Calculated properties

formula, space group, system, expt., method, remark, result
rhombohedral zinc tin trioxide, "R32, no. 155", "+2.4% (0001) biaxial strain, out-of-plane dimension fixed", -, PET-OMAD-S (machine-learned potential), -, "energy relative to the unstrained cell 15.98 meV/atom; mean in-plane stress, positive in tension 8.872 GPa"
monoclinic La4S5O, "Cm, no. 8", -, -, DFT (PBE), -, energy of formation -2.4 eV/atom
monoclinic Pb2LaNbO6, "C2/m, no. 12", -, -, DFT (PBE), -, energy of formation -2.3 eV/atom
trigonal W3NbS4Te4, "P3m1, no. 156", +1.2% biaxial strain parallel to (0001), -, PBE+D3(BJ), -, "energy relative to the unstrained cell 3.437 meV/atom; mean in-plane stress, positive in tension 2.369 GPa"
anti-Ruddlesden-Popper Ca4P2O, -, -, -, HSE06@PBE, -, calculated smallest direct gap 2.433 eV
orthorhombic GeSiCSn, "Pmm2, no. 25", -, -, SevenNet-0 (machine-learned potential), doubtful: it relaxed to a cell whose proportions differ from the given one's by over 8%, energy of formation 0.3 eV/atom
CsCl-type CuZr, -, -, -, DFT-LDA, -, energy of formation -0.1 eV/atom
rhombohedral PbBi2TiO6, "R3, no. 146", +1% biaxial strain parallel to (0001), -, DFT (PBEsol), -, strain normal to the (0001) plane -1.722 %
trigonal ordered InAs0.75Sb0.25, "P3m1, no. 156", -, -, DFT (PBE), -, bulk modulus 44 GPa
TaMoSe4, -, 2D sheet, -, DFT (PBEsol), doubtful: it includes the strain energy of another functional's geometry, energy of formation -0.7 eV/atom
hexagonal HfRuN2, "P-6m2, no. 187", -, -, SevenNet-0 (machine-learned potential), -, volume 11 Å³/atom
tetragonal BaSrZr2O6, "P4/mmm, no. 123", -0.75% biaxial strain parallel to (001), -, DFT (PBE), -, mean electron mass 0.49 m_e
monoclinic MnFe4Pt2Ni3, "Pm, no. 6", under uniaxial strain of -1% in the [010] direction, -, MACE-MPA-0 (machine-learned potential), -, "energy relative to the unstrained cell 0.884 meV/atom; uniaxial stress, positive in tension -2.259 GPa"
tetragonal Ti2Fe4SnC, "P4/mmm, no. 123", -, -, PET-OMat-S (machine-learned potential), -, volume 12 Å³/atom
monoclinic Bi2Fe2Ni2O9, "P21/c, no. 14", -, -, PBE+U, -, energy of formation -1.4 eV/atom
rutile (titania), -, +4.5% [001]/[100] shear strain, "unstrained TiO2 (anatase, I41/amd): hole mass = 0.8 m_e", r2SCAN meta-GGA, -, hole mass (harmonic mean over directions) 2.745 m_e; energy relative to the unstrained cell 8.491 meV/atom; shear stress 5.773 GPa
trigonal ordered Ge0.875Sn0.125, "P3m1, no. 156", -, -, DFT (PBEsol), -, bulk modulus 62 GPa
trigonal Ga2AlAs3, "P3m1, no. 156", -, -, DFT (PBEsol), -, volume 23 Å³/atom
trigonal elemental selenium, "P3121, no. 152", -, "hole mass = 1.4 m_e (trigonal, density-of-states)", SCAN, doubtful: it relaxed to a cell whose proportions differ from the given one's by over 8%, hole mass (harmonic mean over directions) 0.454 m_e
orthorhombic Ca2TiNbO6, "Pmm2, no. 25", -, -, SevenNet-0 (machine-learned potential), -, bulk modulus 128 GPa
orthorhombic Au3Ga3Bi2, "Pmm2, no. 25", -, -, DFT (PBE), -, density 10.12 g/cm³; mean distance to the nearest neighbour 2.673 Å; lattice constant a 4.661 Å; lattice constant b 8.232 Å; lattice constant c 5.211 Å; mean distance from the Bi site to its first shell of neighbours 3.104 Å
cubic CoPtAl, "F-43m, no. 216", -, -, DFT (PBEsol), -, net moment 0.6 μB/atom
AuLiSe, P4/mmm, -, -, r2SCAN meta-GGA, -, density of states within about 0.2 eV of the Fermi level 0.268 states/eV per atom; mean Fermi velocity 6.286 10⁵ m/s
hexagonal HfNbN2, "P-6m2, no. 187", under uniaxial strain of +1% in the [11-20] direction, -, SevenNet-0 (machine-learned potential), -, "energy relative to the unstrained cell 0.702 meV/atom; uniaxial stress, positive in tension 2.051 GPa"
tetragonal Ni2Ag3Al3, "P4mm, no. 99", lattice parameters set to Ni2Cu3Al3 values, -, r2SCAN meta-GGA, -, density of states within about 0.2 eV of the Fermi level 0.286 states/eV per atom
rhombohedral Ir4Cd, "R-3m, no. 166", +1.5% biaxial strain parallel to (0001), -, r2SCAN meta-GGA, -, calculated band gap 0.0 eV
hexagonal TaMoCo6, "P-6m2, no. 187", under an applied pressure of 2.5 GPa, -, PET-OMat-S (machine-learned potential), -, volume 12 Å³/atom
trigonal ordered Ga0.625Al0.375Se, "P3m1, no. 156", +1.12% [1-100]/[0001] shear strain, -, HSE06@PBE, -, calculated band gap 1.6 eV
cubic Rb2InCuCl6, "Fm-3m, no. 225", +2.4% biaxial strain parallel to (001), -, DFT (PBEsol), -, volume 26 Å³/atom
monoclinic Cu5NiSn2, "Pm, no. 6", under uniaxial strain of -0.8% in the [001] direction, -, DFT (PBEsol), -, "density of states within about 0.2 eV of the Fermi level 0.333 states/eV per atom; energy relative to the unstrained cell 0.432 meV/atom; uniaxial stress, positive in tension -1.198 GPa"
gamma-titanium monohydride, "P42/mmc, no. 131", under an applied pressure of 5 GPa, -, DFT (PBE), -, calculated band gap 0.0 eV
trigonal ordered Ga0.5Al0.5Bi, "P3m1, no. 156", +3% biaxial strain parallel to (0001), -, WC, -, density of states within about 0.2 eV of the Fermi level 0.065 states/eV per atom